compound; system; theory; remark; result
α-quartz SiO2; F_O-F_i, charge 0; DFT (r2SCAN); such values missed their lab check; "initial-state O 1s binding-energy shift from the perfect crystal (one atom 1.4 Å from the defect's centre) 0.00 eV; initial-state O 1s binding-energy shift from the perfect crystal (one atom 1.6 Å from the defect's centre) 0.15 eV; initial-state O 1s binding-energy shift from the perfect crystal (one atom 1.7 Å from the defect's centre) 0.06 eV; initial-state O 1s binding-energy shift from the perfect crystal (one atom 3.4 Å from the defect's centre) 0.19 eV; initial-state O 1s binding-energy shift from the perfect crystal (one atom 3.5 Å from the defect's centre) -0.01 eV; initial-state O 1s binding-energy shift from the perfect crystal (one atom 3.7 Å from the defect's centre, the lower in value of 2 sorts there) -0.23 eV"
the reaction MoO(OH)I2* → MoO2I2* + H* on Mo(111); -; harmonic transition-state theory on RPBE//rev-vdW-DF2; "a bond is so stretched that an adsorbate may be little more than its pieces; the barrier may be far too high, as the path may not begin at the reactant's lowest pose"; log10 of the backward rate constant in s⁻¹ (300 °C, per site at unit coverages) -7.8